| Formula | System | Functional | Remark | Axial ⁹¹Zr hyperfine coupling b (A∥ = a + 2b) [MHz] |
|---|---|---|---|---|
| m-zirconia | F-F pair (Fᵢ–F_O), charge +1, spin 1/2, on the O site with 3 Zr at a mean 2.09 Å, about C1 symmetry, nucleus: Zr with 7 O at 2.05 to 2.27 Å, 3.53 Å from the atom with the most spin | HSE06 | the isotropic part lacks core polarization | -0.11 |